Relaxed structures from a DFT study of the aqueous cleavage of the Si-Si bond of Si(SiH3)(OH)2-SiH3 (a cluster model of silicon) by HF2⁻; 1 further explicit water

They can include metastable forms and fragments. Learned potentials proposed many of the starting structures.

The reactants' complex (2 F, 11 H, 3 O and 3 Si atoms, charge -1, singlet), relaxed in B3LYP-D4 in a continuum of water:
19
pbc="F F F"
O -0.621 -1.254 0.861
Si 0.336 0.094 0.914
O 1.848 -0.177 0.298
Si 0.648 0.599 3.187
Si -0.707 1.838 -0.29
F 2.008 -0.326 -2.299
F 0.139 -1.206 -3.271
O -1.781 -1.728 -1.512
H -1.066 -1.472 -0.004
H 1.939 -0.234 -0.691
H 1.288 -0.538 3.906
H 1.517 1.796 3.343
H -0.656 0.888 3.843
H -2.055 2.131 0.271
H 0.099 3.088 -0.211
H -0.873 1.49 -1.727
H 1.059 -0.77 -2.796
H -1.083 -1.564 -2.194
H -2.039 -2.655 -1.629

The products' complex (2 F, 11 H, 3 O and 3 Si atoms, charge -1, singlet), relaxed in B3LYP-D4 in a continuum of water:
19
pbc="F F F"
O 1.289 0.395 0.575
Si 1.009 -1.211 0.52
O -0.386 -1.66 1.199
Si 1.221 -2.021 -1.663
Si -1.161 1.583 -1.597
F 2.223 -1.92 1.365
F -1.597 -0.213 2.758
O -0.15 1.827 2.289
H 0.779 0.979 1.213
H -0.908 -1.056 1.87
H 2.416 -1.431 -2.324
H 0.019 -1.681 -2.467
H 1.375 -3.5 -1.649
H 0.105 1.311 -2.318
H -2.199 1.995 -2.576
H -0.957 2.677 -0.616
H -0.794 1.086 2.517
H -1.614 0.359 -0.895
H -0.67 2.481 1.799

An intermediate (2 F, 11 H, 3 O and 3 Si atoms, charge -1, singlet), relaxed in B3LYP-D4 in a continuum of water:
19
pbc="F F F"
O -0.485 1.184 0.465
Si 0.137 -0.141 -0.67
O 1.73 0.185 -0.164
Si -1.14 -1.781 0.443
Si -0.672 0.973 -2.584
F 0.728 -1.459 -1.716
F -0.459 1.019 2.827
O 2.086 -0.093 2.61
H -0.171 2.078 0.252
H 2.38 -0.367 -0.626
H -2.036 -1.298 1.53
H -2.007 -2.495 -0.539
H -0.246 -2.815 1.04
H -1.974 0.381 -3.011
H 0.252 0.848 -3.748
H -0.919 2.43 -2.375
H -0.48 1.091 1.753
H 1.22 0.271 2.88
H 2.056 -0.011 1.632

An intermediate (2 F, 11 H, 3 O and 3 Si atoms, charge -1, singlet), relaxed in B3LYP-D4 in a continuum of water:
19
pbc="F F F"
O -1.451 -0.247 -0.983
Si -0.76 1.179 -1.374
O -1.233 2.407 -0.401
Si 1.567 1.06 -1.606
Si 0.693 -2.407 0.35
F -0.731 1.883 2.183
F -1.419 1.592 -2.8
O -1.074 -0.481 2.419
H -0.897 -0.891 -0.444
H -1.069 2.306 0.565
H 1.951 0.032 -2.604
H 2.176 0.722 -0.294
H 2.086 2.381 -2.05
H 1.907 -2.381 1.265
H 1.424 -2.455 -0.982
H 0.348 -3.883 0.472
H -2.019 -0.687 2.322
H -0.618 -0.996 1.681
H -0.882 0.863 2.282
